LAK gives Ba3HfNb2O9 in P4/mmm a density of states within about 0.4 eV of the Fermi energy of 0.180 states/eV per atom.
PBEsol predicts that VMoN2 in P-6m2 has a density of states within about 0.2 eV of the Fermi energy of 0.473 states/eV per atom and an average Fermi velocity of 4.256 10⁵ m/s.